First-principles data

DFT-HSE06 predicts that lithium orthoplumbate (Li₄PbO₄) [Cmcm, No. 63] has a calculated least direct gap of 3.01 eV.